r2SCAN, with independent particles run on Sc4CoPd3 [Im-3m] finished: film's extinction coefficient k at 193 nm = 2.32, film's refractive index n at 193 nm = 1.37, thickness for an optical density of 3 at 193 nm = 47 nm
Boltzmann equation in r2SCAN run on Ba3SrNb2O9 [P6_3/m] finished: mean width of the phonons, as a share of their frequency, at 300 K by the Boltzmann equation in r2SCAN = 9.67 %
r2SCAN with the gap of HSE06, with independent particles run on SrFe2OS2 [Pmmn] finished: film's extinction coefficient k at 248 nm = 0.89, film's refractive index n at 248 nm = 2.37
HSE06 run on RbLiO [Pnma] finished: calculated band gap = 3.86 eV
r2SCAN+rVV10 run on Pd7InAs2 [I4/mmm] finished: formation energy = -0.46 eV/atom
r²SCAN run on ScHfSi2 [Amm2] finished: formation energy = -0.85 eV/atom
r2SCAN+rVV10 run on Ir2SnSb [Pmc2_1] finished: volume = 18.8 Å³/atom
r²SCAN run on Mg3Au2 [I4/mmm] finished: volume = 18.1 Å³/atom